First-principles data

* Si(100)-(2×1), with one H on each dimer atom, band of the bend of SiH bonded to three Si (10 modes per cell) at the reacting site before the step Si-H* + MoCl5 → Si-MoCl4* + HCl, 1.2 nm² cell: r²SCAN+rVV10 (remark: not checked against measurements; this method's intensities are noisy on Si and Ge, and weak ones by twofold or more) infrared intensity (per cell, field normal to the surface) 3.2 km/mol
* amorphous SiO2 with 4.1 OH per nm², band of the rock of CH3 bonded to O (4 modes per cell) at the reacting site after the step O-H* + Si(nPr)(OMe)3 → O-Si(nPr)(OMe)2* + MeOH, 1.5 nm² cell: DFT (PBEsol) (remark: not checked against measurements; one small patch, and a learned potential made the glass; the product may have lower forms; rough, from few k-points) infrared intensity (per cell, summed over both in-plane directions) 120 km/mol
* β-Si3N4(0001) surface terminated with 6.0 NH2 and 6.0 NH per nm², band of the wag of NH2 bonded to two Si (one mode per cell) at the reacting site before the step N-MoF5* + N2H4 → N-MoF4(NHNH2)* + HF (earlier: MoF6 binds at N-H and loses F as HF; one surface proton had also moved), slab model with a cell area of 1.5 nm²: rev-vdW-DF2 (remark: not checked against measurements) infrared intensity (per cell, field normal to the surface) 10 km/mol